DFT results

According to SevenNet-l3i5 (machine-learned potential), the (112̄0) surface of rhombohedral AlScO₃ (No. 161) (7.6 Å thick) has an E_surf of 1.43 J/m^2.

According to PBE, a Vac_{In}× center in pseudocubic In₂CdSe₄ (28 atoms per supercell, pure elements as reference) has a defect formation enthalpy ΔHf of 3.28 eV.

According to r2SCAN, a Zr_{Y} center in tetragonal YC₂ (No. 139) (substitution level 1/8) has a unit cell dimension a of 3.642 Å, a unit-cell edge length c of 6.143 Å, a mean dopant–neighbour distance over the 10 closest atoms of 2.540 Å and a volumetric strain based on volume per atom of -2.518 %.

At the PBEsol level, H substituting for O (site 1 of 4) in Ba3ZrSn2O9 (P4/mmm) (1 in 18) shows a unit cell dimension a of 4.174 Å, a unit-cell edge length c of 12.54 Å, a mean dopant–neighbour distance over the 2 closest atoms of 2.089 Å and a volumetric strain based on volume per atom of 1.648 %.

At the PBE+D3(BJ) level, monoclinic InBi₂SbTe₆ (No. 8) shows a formation energy of -0.20 eV per atom.

At the PBEsol level, the (10-10) surface of ReRu (R-3m) (3.9 Å film) shows a density of states within about 0.2 eV of the Fermi energy of 1.320 states/eV per atom.

According to PBEsol, the (112̄0) surface of rhombohedral Li₂SbNbO₆ (No. 148) (7.7 Å thick) has a mean nearest-neighbor separation of 1.911 Å, a film thickness (nucleus to nucleus) of 7.035 Å and a minimum nearest-neighbour distance of 1.764 Å.

According to PBE, the (100) surface of orthorhombic Co₂Fe₃Ti (No. 65) (6.0 Å thick) (remark: doubtful) has a mean nearest-neighbor separation of 2.468 Å, a film thickness (nucleus to nucleus) of 4.204 Å and a minimum nearest-neighbour distance of 2.429 Å.